Computed values

AgBiI4 (space group Imma), +4.5% shear strain between [100] and [001] by GGA-PBE (remark: doubtful) → effective mass of electrons 0.41 m₀
rhombohedral double perovskite Ba2BiO6Ta, biaxial ε∥ = +1%, (0001) plane by GGA-PBE → effective mass of electrons 0.50 m₀
CdO4SnZn2 (space group No. 6) by GGA-PBE → effective mass of electrons 0.67 m₀
GeO8SiSn2 (space group No. 47) by AM05 → effective mass of electrons 0.18 m₀
lead zirconate (space group No. 99) by DFT-LDA → effective mass of electrons 0.31 m₀
ordered Ga0.8Al0.2P (space group No. 160) by optB88-vdW → effective mass of electrons 0.11 m₀
Cd2MgO4Zn (space group No. 8) by GGA-PBEsol → effective mass of electrons 0.11 m₀
B2O3 (space group R-3c), +3% biaxial strain in the (0001) plane, other dimensions held by rev-vdW-DF2 → effective mass of electrons 0.62 m₀
WMo3S6Se2 (space group Pm) by optB86b-vdW (remark: doubtful) → effective mass of electrons 0.66 m₀
HfPtS4 (space group No. 10) by SCAN → effective mass of electrons 0.44 m₀
BaSrF2Cl2 (space group Imma), +0.75% uniaxial strain along [001] by r2SCAN meta-GGA → effective mass of electrons 0.56 m₀
ordered WS1.75Se0.25 (space group No. 6), uniaxial [010] strain of +0.5% by GFN1-xTB (tight binding) → effective mass of electrons 0.63 m₀